ScTeI (#59) was studied in r²SCAN+D4 (remark: the crystal is unstable), where its ΔE for I(s) release equals 1.35 eV per atom.

potassium hexaiodotellurate (#14) was studied in r²SCAN+rVV10, where its ΔE for I(s) release equals 0.24 eV per atom and its first-step mass loss due to I release equals 52.5 %.